{"compound": "(100) Ba₂As surface", "space_group": "I4/mmm", "system": "4.9 Å thick film", "method": "HSEsol", "N(E) within ~0.2 eV of EF [states/eV per atom]": 1.104}
{"compound": "(101̄0) Pd₃MnMg₂ surface", "space_group": "P3̄m1", "system": "11.4 Å thick film", "method": "GGA-PBEsol", "remark": "not the ground state", "N(E) within ~0.2 eV of EF [states/eV per atom]": 0.416}
{"compound": "AlIn₂N₂As", "space_group": "Imm2", "method": "GGA-PBEsol", "N(E) within ~0.2 eV of EF [states/eV per atom]": 0.044, "arithmetic mean of the Voigt and Reuss shear moduli [GPa]": 47.40, "modulus of elasticity (Hill average) [GPa]": 124.2, "VRH Poisson's ratio": 0.311, "calculated Vickers hardness (empirical relation) [GPa]": 7.157, "vL (polycrystal) [km/s]": 5.448}
{"compound": "Al₄RhIr₂Ti", "space_group": "R3̄m", "method": "LDA", "remark": "not the ground state", "N(E) within ~0.2 eV of EF [states/eV per atom]": 0.801, "spin polarization near the Fermi level [%]": 12.95, "maximum atom-resolved spin moment [μ_B]": 0.375}
{"compound": "(110) Sc₄Te₄Se surface", "space_group": "C2/m", "system": "3.8 Å thick film", "method": "r²SCAN+SOC", "N(E) within ~0.2 eV of EF [states/eV per atom]": 0.550}
{"compound": "(100) In₅Sr surface", "space_group": "Cmmm", "system": "7.0 Å thick film", "method": "WC", "remark": "doubtful", "N(E) within ~0.2 eV of EF [states/eV per atom]": 0.527}
{"compound": "(110) ZnScLa₂ surface", "space_group": "P4mm", "system": "10.0 Å thick film", "method": "N12-SX", "N(E) within ~0.2 eV of EF [states/eV per atom]": 0.728}
{"compound": "(100) SnHfSe₂Te₂ surface", "space_group": "C2/m", "system": "18.6 Å thick film", "method": "GGA-PBEsol", "N(E) within ~0.2 eV of EF [states/eV per atom]": 0.406}